Computed values

alpha-Al2O3 (space group R-3c), arsenic substituting for aluminum, overall spin moment 0 μB when the defect charge is +2, 1 μB when it is +1; HSE06 (remark: one charge is never the lowest (negative U); such energies were too low in their lab check); E_em for electron capture at q = +2 (vertical, if radiative): 2.00 eV; vertical photoionization energy for electron emission from charge state +1: 6.04 eV; E_em for hole capture at q = +1 (vertical, if radiative): 2.07 eV; Franck-Condon photoionization energy for hole release from charge +2: 6.11 eV
zincblende SiC, gold substituting for silicon, overall spin moment 1 μB when the defect charge is +2, 2 μB when it is +1; DD-r²SCAN (remark: such values missed their lab check); E_em for electron capture at q = +2 (vertical, if radiative): 2.19 eV; Franck-Condon photoionization energy for hole release from charge +2: 0.41 eV